Computed values

orthorhombic ordered Cs2AgP0.5As0.5 [Amm2], -0.8% biaxial strain in the (100) plane | PET-MAD-S 1.6 (machine-learned potential) | energy relative to the unstrained structure 0.462 meV atom⁻¹ | average in-plane stress (tensile positive) -0.259 GPa